FeCo2Ga (space group Fm-3m), Re substituting for Ga, 1 in 8 by PBEsol → D(E) averaged from about 0.4 eV below to about 0.4 eV above E$_F$ 0.660 states/eV per atom, degree of spin polarisation around E$_F$ -30.62 %, total magnetization of the cell 40.77 μB, maximum local spin moment 2.763 μB
HfSeTe (space group Cm), Sb substituting for Te (site 4 of 5), 1 in 10 by HSEsol → D(E) averaged from about 0.4 eV below to about 0.4 eV above E$_F$ 0.129 states/eV per atom
Br1 Nb2 Pt2 S7 (space group Cm, #8), closely spaced dopants by r2SCAN+D3(BJ) (remark: doubtful: the average over energy may be far from the value at the Fermi level itself, and can even change the other way) → D(E) averaged from about 0.4 eV below to about 0.4 eV above E$_F$ 0.374 states/eV per atom
Bi4 Mg1 Sr2 Zn1 (space group I-4m2, #119) by r2SCAN+SOC (remark: doubtful: it includes the strain energy of another functional's geometry) → formation energy per atom -0.6 eV/atom
C5 F1 Ti6 (space group C2/m, #12) by BEEF-vdW → D(E) averaged from about 0.4 eV below to about 0.4 eV above E$_F$ 0.331 states/eV per atom
Cu2 Ge1 P2 Si1 Zr2 (space group P-4m2, #115), neutral P-on-Cu antisite defect (site 2 of 2), 32-atom supercell by r2SCAN+SOC → D(E) averaged from about 0.4 eV below to about 0.4 eV above E$_F$ 0.253 states/eV per atom
VCoGe (space group F-43m), P substituting for Ge, 1 in 8 by r2SCAN → total magnetization of the cell 0.969 μB, maximum local spin moment 0.987 μB
Hg1 In4 P4 S1 (space group R3m, #160), (11-20) facet, d$_{slab}$ = 8.3 Å by r2SCAN → γ$_{surf}$ 0.6 J/m2
Mg2 Rh1 Zr1 (space group F-43m, #216), neutral Mg vacancy (next to 4 Mg and 4 Zr), pure-element reservoirs, 32-atom supercell by PBEsol (remark: doubtful: a reported test of magnetic order or of stability may not show what is said of it) → formation energy -1.2 eV
PtCuGa4 (space group P4/mmm), (101) surface, 10.1 Å film by r2SCAN+SOC (remark: doubtful: it includes the strain energy of another functional's geometry) → γ$_{surf}$ 1.0 J/m2
MgCd2SnO4 (space group Amm2) by r2SCAN+D3(BJ) (remark: doubtful: a label or description may not fit the structure that was computed) → computed widest band gap in the vicinity of the Fermi level 0.938 eV
Fe1 Ni12 Pt3 (space group Fmmm, #69), Mn substituting for Ni (next to 8 Ni and 4 Pt), 1 of 24 replaced by r2SCAN → ΔE$_{sub}$ -0.8 eV
Ge1 Pt2 (space group I4/mmm, #139), neutral O interstitial defect, 24-atom simulation cell, Ge-rich chemical potentials by r2SCAN → formation energy 0.9 eV
Cr1 Hf1 S2 Te2 (space group P2/m, #10) by LDA → magnetization M 0.4 μ_B/atom
C4 Ge3 Si1 (space group Cm, #8), Sn substituting for C (site 3 of 3), 1 of 16 replaced by SevenNet-l3i5 (machine-learned potential) (remark: doubtful: it relaxed to a cell whose proportions differ from the given one's by over 8%) → ΔE$_{sub}$ 0.6 eV
B2 PdAl, Bi substituting for Al, 1 of 16 replaced by optB88-vdW (remark: doubtful: it includes the strain energy of another functional's geometry) → ΔE$_{sub}$ 2.5 eV